Computed values

Ba3CeSn2O9 (P-3m1) by HSE -> calculated direct band gap 3.99 eV, calculated SOC-corrected band gap 3.98 eV, calculated lowest direct bandgap including spin-orbit interaction 3.98 eV
Sr₆Y₂Ga₄O₁₅ (No. 5) by r²SCAN -> calculated direct band gap 4.24 eV
SrCa₂Bi₂ (No. 164) by HSE -> calculated direct band gap 1.44 eV, calculated SOC-corrected band gap 1.08 eV, calculated lowest direct bandgap including spin-orbit interaction 1.08 eV
MgZnZrO4 (Imma) by r²SCAN -> calculated direct band gap 3.76 eV
Rb₂WCl₄F₂ (No. 12) by HSE -> calculated direct band gap 1.86 eV
V₂FeRuAs₂ (No. 6) by HSE -> calculated direct band gap 1.22 eV, calculated SOC-corrected band gap 1.22 eV
Ag₂BiF₅ (No. 62) by HSE -> calculated direct band gap 4.55 eV, calculated SOC-corrected band gap 4.06 eV, calculated lowest direct bandgap including spin-orbit interaction 4.06 eV
KBi(IO₃)₃(OH) (No. 2) by HSE -> calculated direct band gap 4.43 eV, calculated SOC-corrected band gap 4.05 eV, calculated lowest direct bandgap including spin-orbit interaction 4.08 eV
In2TeS2 (I41md) by HSE -> calculated direct band gap 2.51 eV, calculated SOC-corrected band gap 2.38 eV, calculated lowest direct bandgap including spin-orbit interaction 2.38 eV
C₁₄H₁₈MgO (No. 15) by r²SCAN+rVV10 -> calculated direct band gap 4.34 eV
Gd(SH)₂Cl (No. 11) by HSE -> calculated direct band gap 3.34 eV
C₃H₁₆As₂N₂O₈ (No. 15) by r²SCAN+rVV10 -> calculated direct band gap 5.20 eV